DFT (PBEsol) run on L12 Fe3Pt (space group Pm-3m), +1% biaxial strain in the (111) plane finished: electronic DOS in a window of about ±0.2 eV centered on the Fermi energy = 1.110 states/eV per atom, ⟨v_F⟩ = 3.141 10⁵ m/s, near-E_F spin polarization = -51.32 %, highest spin moment of any atom = 2.717 μB, E(ε) − E(0) = 2.150 meV/atom, average in-plane stress (tensile positive) = 3.164 GPa [lab value: unstrained Fe3Pt (ordered fcc, Pm-3m): ordered moment = 2.7 μB (for Fe)]
DFT (PBEsol) run on Hf4NiGaN2 (space group P-6m2) finished: electronic DOS in a window of about ±0.2 eV centered on the Fermi energy = 0.592 states/eV per atom
HSE06 hybrid DFT run on PdTl6 (space group P4/mmm) finished: electronic DOS in a window of about ±0.2 eV centered on the Fermi energy = 0.400 states/eV per atom
LAK run on LaPt2Zn2 (space group I4/mmm) finished: electronic DOS in a window of about ±0.2 eV centered on the Fermi energy = 0.417 states/eV per atom